DFT results

## ordered Sc$_{0.5}$Ga$_{0.5}$N (space group Pmc2$_1$)
r²SCAN results
onset of strong absorption (10 per μm): 4.052 eV
reflectance at 589 nm: 19.35 %
refractive index at 589 nm: 2.571
extinction coefficient at 589 nm: 0.000
refractive index at 193 nm: 2.279
extinction coefficient at 193 nm: 2.074

## Be$_4$IrAl (space group F-43m)
mBJ results
onset of strong absorption (10 per μm): 1.559 eV
reflectance at 589 nm: 48.52 %
refractive index at 589 nm: 5.072
extinction coefficient at 589 nm: 1.593
refractive index at 193 nm: 2.544
extinction coefficient at 193 nm: 2.803

## reidite (ZrSiO4) (space group I41/a)
SCAN results
onset of strong absorption (10 per μm): 4.920 eV
reflectance at 589 nm: 12.24 %
refractive index at 589 nm: 2.076
extinction coefficient at 589 nm: 0.000
refractive index at 193 nm: 2.618
extinction coefficient at 193 nm: 0.525
measured: ZrSiO4 (phase not stated): refractive index 1.94

## ordered Sc$_{0.5}$Al$_{0.5}$N (space group Pmc2$_1$)
HSE results
onset of strong absorption (10 per μm): 4.176 eV
reflectance at 589 nm: 18.09 %
refractive index at 589 nm: 2.481
extinction coefficient at 589 nm: 0.000
refractive index at 193 nm: 3.027
extinction coefficient at 193 nm: 1.175

## ZrSnSi$_2$O$_8$ (space group P2/c), SL with (m, n) = (2, 2)
DD-RSH-CAM results
onset of strong absorption (10 per μm): 6.652 eV
reflectance at 589 nm: 9.241 %
refractive index at 589 nm: 1.873
extinction coefficient at 589 nm: 0.000
refractive index at 193 nm: 2.209
extinction coefficient at 193 nm: 0.096

## LaKF4 (space group P4/mmm)
HSE results
onset of strong absorption (10 per μm): 9.961 eV
reflectance at 589 nm: 3.822 %
refractive index at 589 nm: 1.486
extinction coefficient at 589 nm: 0.000
refractive index at 193 nm: 1.565
extinction coefficient at 193 nm: 0.000

## Rb$_2$Pb$_2$AsBi (space group P3m1)
LAK results
onset of strong absorption (10 per μm): 1.045 eV
reflectance at 589 nm: 35.90 %
refractive index at 589 nm: 3.424
extinction coefficient at 589 nm: 1.339
refractive index at 193 nm: 0.789
extinction coefficient at 193 nm: 1.183

## chalcopyrite copper gallium disulfide (space group I-42d)
PBEsol+D3(BJ) results
onset of strong absorption (10 per μm): 2.095 eV
reflectance at 589 nm: 32.39 %
refractive index at 589 nm: 3.571
extinction coefficient at 589 nm: 0.482
refractive index at 193 nm: 2.492
extinction coefficient at 193 nm: 2.140
measured: refractive index 2.67 (chalcopyrite)